According to DFT (r2SCAN), In2Al2PNSb2 in P3m1 (2 + 2 superlattice) has a near-Fermi-level density of states (DOS, window half-width ≈ 0.4 eV) of 0.113 states/eV per atom.
At the DFT-LDA level, a 2D slab of platinum diselenide (two layers, parallel, Se over Pt) shows a calculated energy gap of 0.60 eV.
According to DFT (r2SCAN), a 2D slab of indium monotelluride (two layers, parallel, Te over Te) has an electron affinity of 3.88 eV.
At the DFT (r2SCAN) level, TaNbW2C2N2 in Pmm2 (3 + 3 superlattice) shows a V/N of 10.7 A^3/atom.
At the DFT (PBEsol) level, MgCdZn2S4 in P3m1 (2 + 2 superlattice) shows a conduction-band effective mass of 0.18 m_0.
According to DFT (PBE), CoNiAsP in P3m1 (1 + 1 superlattice) has an E_f of -0.34 eV per atom.
At the SCAN level, VNbN2 in P-6m2 (remark: doubtful: it includes the strain energy of another functional's geometry) shows an E_f of -1.21 eV per atom.
At the hybrid DFT (HSE06) level, a 2D slab of zirconium disulfide (two layers, turned 180°, S over Zr) shows a calculated Eg^dir of 2.532 eV.
According to DFT (PBE), HfZrNb2N4 in Pmc21 (2 + 2 superlattice) has a near-Fermi-level density of states (DOS, window half-width ≈ 0.4 eV) of 0.376 states/eV per atom.
According to PET-MAD-S 1.6 (machine-learned potential), AlInB2Sb4 in P-4m2 (1 + 1 superlattice) has an E_f of 0.25 eV per atom.
According to rev-vdW-DF2, a sheet of LuTlPI (two layers, turned 180°, Tl over Lu) has a calculated energy gap of 1.41 eV.
At the PBE+D3(BJ) level, Ag2GaAlSe4 in I-4 (remark: doubtful: it includes the strain energy of another functional's geometry) shows an E_f of -0.47 eV per atom.